At the r2SCAN level, orthorhombic Ac2BeO4 (#62) shows a volume per atom of 14 A^3/atom.

According to HSE06, orthorhombic RuOsIr4Zn2Ga4Ge4 (#34) (temperature: 300) (remark: k-mesh untested) has an average lattice thermal conductivity without isotope scattering at 300 K from the Boltzmann transport equation using HSE06 of 1.67 W/m·K.

At the HSE06, on the structure from r²SCAN+U, of the electrons alone, at long wavelengths level, monoclinic MgNiP2O7 (#5) shows a Δn of 0.022 and an index of refraction (n) of 1.688.

According to r²SCAN+rVV10, orthorhombic RbKAuSb (#59) has a volume per atom of 35 A^3/atom.

At the r²SCAN+U level, T′-lanthanum cuprate shows a largest atomic magnetic moment of 0.56 μB, a μ0M of 0.00 T and a magnetic energy difference ΔE = E_other − EFM (lowest-energy other order) of -153 meV per magnetic atom. Measurements on La2CuO4 (Cmce) find an ordered moment of 0.5 μB (for Cu, neutron diffraction).

According to r2SCAN, rhombohedral B7O3N5 (#160) has a volume per atom of 6 A^3/atom.

At the r²SCAN with spin-orbit coupling level, tetragonal Hg3SeS2 (#136) shows an E_inv (r2SCAN, negative for inverted bands) of -0.19 eV.

According to Boltzmann equation in the hybrid HSE06, with Li's mass set to 63.5, monoclinic Li2NiGeO4 (#12) (temperature: 300, mass of: Li, mass: 63.5) (remark: without scattering by spins) has an average lattice thermal conductivity at 300 K from the Boltzmann transport equation (HSE06, mass of one element changed) of 5.30 W/m·K, a largest eigenvalue of the κl tensor at 300 K (Peierls–Boltzmann equation, HSE06, mass of one species rescaled) of 7.49 W/m·K, a smallest eigenvalue of κ_lat (HSE06, phonon BTE, T = 300 K, one element's mass altered) of 2.53 W/m·K, a HSE06 BTE anisotropy factor of κ_lat (max/min over directions) at T = 300 K with the mass of one atomic species changed of 2.96, an average κL without isotope scattering at 300 K (HSE06 BTE, one element's mass modified) of 5.45 W/m·K and an a-axis lattice thermal conductivity at 300 K (BTE, HSE06, atomic mass of one element modified) of 2.59 W/m·K.

According to r2SCAN, ScZr4B6C2 (R-3m) has a 300 K resistivity of 8-nm-wide square nanowires calculated with the r²SCAN functional of 35.0 uOhm cm.

According to r2SCAN, rhombohedral Y2Si7O2 (#166) has a formation energy from the elements of -1.3 eV/atom.

According to r2SCAN, BeCO3 (R-3c) has a shear modulus G of 69 GPa and a Young's modulus of 182 GPa.

At the r2SCAN level, monoclinic ordered CsHg0.75Zn0.25In0.5Ga0.5Te3 (#15) shows a total magnetic moment per atom of 0.0 μ_B/atom.

At the LDA level, monoclinic Hg2TeF5 (#8) shows a theoretical E_gap of 0.0 eV.

According to r²SCAN+rVV10, tetragonal Mo2Tc (#139) has a total magnetic moment per atom of 0.0 μ_B/atom.

According to r2SCAN, monoclinic Gd2Y2O4TeF2 (#14) has a total magnetic moment per atom of 0.0 μ_B/atom.

At the r2SCAN level, tetragonal SrIr2Sb2 (#129) (remark: the magnetic order is undecided) shows a total magnetic moment per atom of 0.1 μ_B/atom.

According to r²SCAN+rVV10, the (100) surface plane of tetragonal HgP2 (#98) has a work function φ of 5.2 eV.

At the r2SCAN level, open-framework Si (Si24) (Cmcm) shows a ρ_calc of 2.15 g cm⁻³, an E_compound − E_competing phases of 110 meV per atom and a cohesive energy of 4.56 eV/atom. In experiments on Si (Cmcm), the density is 2.163 g/cm³ (Si24). In experiments on Si (phase not stated), the cohesive energy is 454 kJ/mol (formation enthalpy of monatomic gas).

According to Boltzmann equation in r²SCAN, calcite lutetium borate (#167) (temperature: 300) has a Tr(κL)/3 (r2SCAN, T = 300 K) of 8.9 W/m·K, a κ_lat along the lowest-conductivity axis (T = 300 K, BTE, r²SCAN) of 8.60 W/m·K, a lattice thermal conductivity anisotropy ratio κ_max/κ_min at 300 K (BTE, r2SCAN) of 1.09, a mean relative phonon linewidth at 300 K (BTE, r2SCAN) of 1.65 % and a Wigner coherence term as a fraction of the total lattice thermal conductivity at 300 K (r2SCAN, Boltzmann transport) of 2.55 %.

At the PBEsol level, Li2Sc2CO2 (R-3m) shows a theoretical minimum direct band gap of 0.88 eV.

According to a learned potential, harmonic, on a structure that the potential relaxed and DFT didn't, Na3Cu2NbO6 (C2/m) has a MLIP-predicted lowest ω_opt(Γ) (< 0 if imaginary) of 58 cm^-1, a ML-potential frequency of the top Gamma-point phonon excluding the LO shift of 716 cm^-1, a lowest phonon frequency at cell-doubling wavevectors from a machine-learning potential (negative if imaginary) of 50 cm^-1, a MLIP minimum phonon frequency ω_min (negative if imaginary, otherwise 0) of 0 cm^-1, a highest phonon frequency from a machine-learned interatomic potential of 726 cm^-1 and an average phonon frequency from a machine-learning interatomic potential of 317 cm^-1.

According to optB86b-vdW, orthorhombic AgBiO2 (#39) has a theoretical E_gap of 0.9 eV.

According to HSE06, monoclinic La3BiO3 (#15) has a theoretical E_gap of 0.0 eV.

At the r2SCAN level, RhP2 (Pbca) shows a total magnetic moment per atom of 0.0 μ_B/atom.

At the r²SCAN's bands fitted to HSE06's (with spin-orbit coupling) level, rhombohedral InSbSi2Te6 (#146) (temperature: 600, bands: hse06, carriers: holes, doping: 19) shows a band-gap energy of the bands employed, from HSE06 with spin-orbit coupling (SOC) of 0.90 eV.

According to HSE06, orthorhombic ordered Hg0.25Cd0.5Zn0.25Sb (#24) has a formation energy from the elements of 0.0 eV/atom.

According to r²SCAN+rVV10, rhombohedral yttrium sulfide (Y2S3) (#167) has a ρ_calc of 3.62 g cm⁻³, an E_compound − E_competing phases of 31 meV per atom and a cohesive energy of 5.98 eV/atom. Measurements on Y2S3 (P21/m) find a cohesive energy of 5.91 eV per atom (heats of formation). Measurements on Y2S3 (δ, P21/m) find a density of 3.87 g/cm³.

According to r2SCAN, MnCoGa2 (P21/c) has a formation energy from the elements of -0.2 eV/atom.

At the r2SCAN level, rhombohedral Li3NiS8 (#148) shows a total magnetic moment per atom of 0.0 μ_B/atom.

At the HSE06 level, hexagonal MoB2Te4 (#187) shows a theoretical E_gap of 1.4 eV.

At the HSEsol level, monoclinic Hf2TiNb3O9N3 (#4) shows a theoretical E_gap of 3.6 eV.

At the r2SCAN level, tetragonal Ca8Mg2NiPt (#115) shows a ratio of the second-largest to the largest principal plasma energy of 1, a solar absorption efficiency of a flat surface of 30 %, a daylight transmittance at a film thickness of 10 nm of 47 %, a plasmonic quality factor −ε1/ε2 at 633 nm of 1.24, a reflectance R at λ = 633 nm of 72 % and a polarization contrast in reflectance at 633 nm of 0 points.